{"compound": "extra H atom at an interstitial site near the amorphous HfO2/amorphous InGaZn4O7 interface", "system": "0.7 Å into the amorphous HfO2 from interface 2, bonded to 1 O at charge +1, bonded to 1 In + 1 Zn at charge -1", "method": "r2SCAN meta-GGA", "remark": "one site in one model; one charge is only metastable; its depth differs with its charge; the same calculation in HSE06 missed its lab check", "+1/-1 trap level above the valence band edge of amorphous InGaZn4O7 [eV]": 2.59}
{"compound": "amorphous In-Ga-Zn oxide (In:Ga:Zn = 3:1:2)", "system": "O atom (bonded to 2 In and 1 Zn; 3.07 Å from the defect) at an O vacancy (charge 0; the missing O was bonded to 1 In and 3 Zn; nearest metals In at 1.7 Å, Zn at 2.0 Å, Zn at 2.3 Å, Zn at 2.5 Å and Zn at 3.4 Å)", "method": "HSE06 on r2SCAN geometries", "remark": "such values missed their lab check; a learned potential made the glass; it may ionize in a larger cell", "¹⁷O quadrupole coupling C_Q (eQV_zz/h) [MHz]": 5.53}
{"compound": "the aqueous cleavage of the Si-O bond of Si(OSiH3)2(NH2)-OSiH3 (a cluster model of silicon oxynitride) by HF", "system": "3 further explicit waters, etchant at 1 mol/L, associative path", "method": "LC-ωPBE-D3(BJ)/SMD//B3LYP-D4", "remark": "this method missed its lab check; the vibrations don't confirm a saddle", "fourth transition-state free energy with respect to infinitely separated reactants (silicon–oxygen bond cleavage, 25 °C) [kJ/mol]": 13.0}
{"compound": "amorphous InGaZnO_x (In/Ga/Zn molar ratio 3/2/1)", "system": "O atom (neighbours Ga at 1.81 Å (which has 4 O), In at 2.14 Å (6 O), In at 2.16 Å (4 O); 2.74 Å from the defect) at an O vacancy holding two H (charge 0; as two H on metals; the missing O was bonded to 2 In, 1 Ga and 1 Zn; nearest metals Zn at 1.9 Å, Ga at 2.1 Å, In at 2.5 Å, In at 3.1 Å and In at 3.6 Å)", "method": "r2SCAN meta-GGA", "remark": "such values missed their lab check; a learned potential made the glass", "¹⁷O quadrupole coupling C_Q (eQV_zz/h) [MHz]": 4.75, "quadrupolar asymmetry parameter η_Q": 0.39}